Simulation summary

When W8Pt [I4/mmm] is calculated with EAM (force field) (remark: without LO-TO splitting), the highest Γ-point phonon frequency is 206 cm^-1.
When ScGa2Al4P7 [Imm2] is calculated with PET-OMAD-S (machine-learned potential) (remark: without LO-TO splitting), the highest Γ-point phonon frequency is 467 cm^-1.
We ran PET-OMat-S (machine-learned potential) on HfMo2Si3C6 [P3m1] (remark: without LO-TO splitting) and found that its highest Γ-point phonon frequency is 806 cm^-1.
We ran PET-OMat-S (machine-learned potential) on TaAu2 [Immm] (remark: without LO-TO splitting) and found that its highest Γ-point phonon frequency is 149 cm^-1.
When CaAlCuS3 [Cmcm] is calculated with MACE-MPA-0 (machine-learned potential) (remark: without LO-TO splitting), the highest Γ-point phonon frequency is 327 cm^-1.
When Pd2AlPb [P21/c] is calculated with PET-MAD-S 1.6 (machine-learned potential) (remark: without LO-TO splitting), the highest Γ-point phonon frequency is 337 cm^-1.
We ran SevenNet-0 (machine-learned potential) on Y3BiO7 [Cmcm] (remark: without LO-TO splitting) and found that its highest Γ-point phonon frequency is 672 cm^-1.
We ran PET-MAD-S 1.6+D3(BJ) (machine-learned potential) on Ag2SnCl6 [R-3] (remark: without LO-TO splitting) and found that its highest Γ-point phonon frequency is 295 cm^-1.